We ran r²SCAN on the Mn_Ru–Mn_Ru defect pair in hexagonal Ru (ruthenium) (No. 194) (supercell size 96 sites, actual separation 2.67 Å, lattice-site separation 2.65 Å, 4 shared neighboring host atoms, ↑↓ spin configuration) (remark: the functionals find different magnetic states; this functional magnetizes the host in some of these cells, perhaps spuriously) and found that its magnetic moment on the Mn atom is 3.27 μB.